Computed values

When monoclinic CdMnO2 (Cm) is calculated with PBE, the mean interatomic distance between manganese and its 4 nearest neighbouring atoms is 2.058 angstrom.